| compound | space group | case | method | remark | surface energy [J/m2] |
|---|---|---|---|---|---|
| Ni$_2$PtFe$_3$(110) surface | P4/mmm | film thickness 5.5 Å | HSEsol | doubtful: it includes the strain energy of another functional's geometry | 2.32 |
| fergusonite LuNbO4 | C2/c | (110) surface, 14.0 Å film | r²SCAN+D3(BJ) | doubtful: it includes the strain energy of another functional's geometry | 1.48 |
| TiNiCuAl | F-43m | (110) surface, 4.2 Å film | DFT (r2SCAN) | - | 1.98 |
| Nb$_{10}$Ge$_7$(10$\bar{1}$0) surface | P$\bar{3}$1m | film thickness 13.4 Å | hybrid DFT (HSE06) | doubtful: it includes the strain energy of another functional's geometry | 2.10 |
| Ag$_2$TeS$_3$(010) surface | Cc | film thickness 11.4 Å | SevenNet-0 (machine-learned potential) | - | 0.13 |
| Au$_2$EuGe$_2$(100) surface | I4/mmm | film thickness 6.6 Å | DFT (r2SCAN) | doubtful: it includes the strain energy of another functional's geometry | 0.92 |
| RhCo | P4mm | (110) surface, 7.4 Å film | DFT (PBEsol) | - | 2.74 |
| Y2SSe2 | Immm | (010) surface, 5.6 Å film | DFT (LDA) | doubtful: it includes the strain energy of another functional's geometry | 0.50 |
| AgCaSr(110) surface | C2/m | film thickness 12.1 Å | PET-MAD-S 1.6 (machine-learned potential) | - | 0.66 |
| In2S | P31m | (10-10) surface, 22.8 Å film | BEEF-vdW | doubtful: it includes the strain energy of another functional's geometry | 0.25 |
| AcZnAsO | P4/nmm | (100) surface, 8.3 Å film | HSEsol | doubtful: it includes the strain energy of another functional's geometry | 0.91 |
| Pt$_3$Co$_7$(100) surface | C2/m | film thickness 12.8 Å | SevenNet-0 (machine-learned potential) | - | 1.85 |